Simulation summary

We ran r2SCAN on the 24 In atoms in amorphous InGaZnO4 cooled from the melt at 3 K/ps (undefected host, quenched structure no. 7) (remark: not checked against measurements; a learned potential made the glass) and found that its std dev of initial-state ΔBE(In 1s) over atomic sites is 0.30 eV, its initial-state min(EB) − ⟨EB⟩ for In 1s is -0.62 eV and its initial-state EB,max − ⟨EB⟩ for the In 1s level of these atoms is 0.59 eV.
We ran r2SCAN on the 36 In atoms in amorphous phase of In-Ga-Zn-O with 3:1:2 cation stoichiometry (undefected host, quenched structure no. 4) (remark: not checked against measurements; a learned potential made the glass) and found that its std dev of initial-state ΔBE(In 1s) over atomic sites is 0.29 eV, its initial-state min(EB) − ⟨EB⟩ for In 1s is -0.55 eV and its initial-state EB,max − ⟨EB⟩ for the In 1s level of these atoms is 0.57 eV.